Calculated properties

Q: What does HSE06 ΔSCF on r2SCAN geometries give for a vacancy of In next to a vacancy of O in InGaZnO4 (P2/m) (Ga and Zn ordered in rows, charge -1, on the O site with 1 Zn at 1.98 Å and 3 In at 2.15 to 2.17 Å and the In site with 6 O at 2.15 to 2.21 Å, atom: O with 1 Zn at 1.88 Å and 2 In at 2.06 Å, 2.4 Å from the defect) (remark: such values missed their lab check)?
A: The ΔE$_B$(O 1s) relative to the same site in the perfect lattice is -1.46 eV and the O 1s core-level binding energy shift relative to the average over O sites in the perfect crystal is -1.70 eV.